TaGe₂ in contact with Ge(001) by r²SCAN with HSE06 band edges => n-type Schottky barrier height 0.61 eV, p-type Schottky barrier height 0.04 eV